Calculated properties

formula & symmetry & case & method & remark & result \\
\hline
NaAg3TiSe4 & P-43m & - & MS1 & - & enthalpy of formation -0.68 eV atom⁻¹ \\
Pb2HfSnO6 & R3 & - & LAK & - & direction-averaged hole mass m_h (harmonic mean) 0.763 m₀ \\
Ga7P2Bi3Sb2 & R3m, #160 & - & LDA & doubtful: it includes the strain energy of another functional's geometry & enthalpy of formation -0.07 eV atom⁻¹ \\
ordered In0.5Ga0.5S & I4/mcm, #140 & on the lattice of InAlS2 & PBEsol & - & density of electronic states g(E) within roughly 0.2 eV on either side of the Fermi level 0.064 states/eV per atom \\
ScTiFe4 & F-43m & - & SevenNet-0 (machine-learned potential) & - & enthalpy of formation -0.37 eV atom⁻¹ \\
Hg6S5Se & C222, #21 & - & PET-OMat-S+D3(BJ) (machine-learned potential) & - & average volume per atom 26.5 Å³/atom \\
SrClI & P4/nmm & - & r²SCAN & - & computed band gap 4.47 eV \\
NaAsS2 & R-3m, #166 & on the lattice of NaAsSe2 & PBEsol & - & ⟨d_NN⟩ 2.746 angstrom; mean bond length between the S site and its 6 nearest neighbours 2.846 angstrom \\
Ga6N2P2SbAs & P1 & on the lattice of Al6N2P2SbAs & HSE06 & - & computed band gap 0.00 eV \\
scandium iron oxide ScFeO3 & R-3c, #167 & - & CHGNet 0.3.0 (machine-learned potential) & without LO-TO splitting & ω_max(Γ) 643 cm⁻¹ \\
LaSeO3Cl & P21/m, #11 & - & HSE06 & - & computed E_g (direct) 6.374 eV \\
BaSrPCl & R3m & - & HSE06 & - & computed band gap 2.15 eV \\
RuPtRhAl3 & Amm2 & - & HSE06 & - & lowest ω_opt(Γ) (< 0 if imaginary) 79.55 cm⁻¹ \\
GeMoTe3 & R-3, #148 & - & rVV10 & - & density of electronic states g(E) within roughly 0.2 eV on either side of the Fermi level 0.376 states/eV per atom; spin polarisation in the vicinity of the Fermi level 33.88 %; largest local magnetic moment (spin contribution) 2.189 μ_B \\
HfCuGe & P63/mmc & - & r²SCAN & - & lowest ω_opt(Γ) (< 0 if imaginary) 71.04 cm⁻¹ \\
Zn2CdHgS3Se & Amm2, #38 & +0.75% biaxial strain in the (100) plane & PBEsol & - & lowest ω_opt(Γ) (< 0 if imaginary) 30.45 cm⁻¹ \\
Sc3Ni6ZnIn2 & Immm & - & r2SCAN+rVV10 & - & alloy formation enthalpy from the Fm-3m parent compounds ScNi2In and ScNi2Zn 7.541 meV atom⁻¹ \\
Mg6Se2TeS3 & P1, #1 & - & r²SCAN & - & incompressibility 52 GPa \\
Ir2Ni intermetallic & P-3m1, #164 & +2% uniaxial strain along [11-20] & r2SCAN+SOC & - & density of electronic states g(E) within roughly 0.2 eV on either side of the Fermi level 1.121 states/eV per atom; largest local magnetic moment (spin contribution) 0.507 μ_B; largest single-atom μ_orb (magnitude) 0.017 μ_B \\
TaNb5N6 & P-62m & - & rev-vdW-DF2 & - & average volume per atom 10.6 Å³/atom \\
Li2HgBr2I2 & P1, #1 & - & PBEsol & - & computed band gap 2.14 eV \\
NaHgBiBr3Cl3 & P1, #1 & - & SOGGA & - & conduction-band effective mass 1.54 m₀ \\
InGa5Sb6 & P3m1 & - & OFR2 & doubtful: it includes the strain energy of another functional's geometry & enthalpy of formation -0.16 eV atom⁻¹ \\
calcium sulfide CaS2 & I4/mcm, #140 & - & PBEsol & - & single-crystal elastic constant C13 26.12 GPa; single-crystal elastic constant C33 107.3 GPa; single-crystal elastic constant C44 34.88 GPa; ν_VRH 0.241; polycrystalline longitudinal elastic wave velocity v_l 6.283 km s⁻¹; shear sound speed (polycrystalline) 3.669 km s⁻¹ \\
thallium strontium bromide TlSrBr3 & R3c, #161 & - & PBEsol & - & static dielectric constant κ 9.0 \\
Cu3Sn2Pb intermetallic & R32, #155 & on the lattice of Ir3Sn2Pb & r²SCAN & without LO-TO splitting & ω_max(Γ) 172 cm⁻¹ \\
Sc2SbSe & R3m, #160 & - & PBEsol+SOC & - & density of electronic states g(E) within roughly 0.2 eV on either side of the Fermi level 0.673 states/eV per atom; Fermi-surface average of v_F 2.843 10⁵ m/s \\
Ta3W2Ti intermetallic & P3m1, #156 & - & r²SCAN & - & phonon-induced electrical resistivity parallel to the basal plane at 300 K 24.42 μΩ-cm; phonon-induced electrical resistivity in the c direction at 300 K 25.31 μΩ-cm; electron-phonon coupling parameter 0.612; electron MFP at 300 K 3.771 nm \\
magnesium cadmium zinc telluride Mg2CdZn2Te5 & Imm2, #44 & - & HLE16 & - & computed band gap 2.25 eV \\
thallium rubidium selenide TlRbSe & F-43m, #216 & - & rSCAN & - & average volume per atom 39.4 Å³/atom \\
mercury selenide HgSe & Pnma, #62 & -0.75% biaxial strain in the (100) plane & r2SCAN+D3(BJ) & - & longest center-to-vertex distance in the Se coordination polyhedron 2.629 angstrom; ε_zz (z normal to the (100) plane) 0.791 % \\
InGa2N2As & Imm2, #44 & - & r²SCAN & - & density of electronic states g(E) within roughly 0.2 eV on either side of the Fermi level 0.171 states/eV per atom \\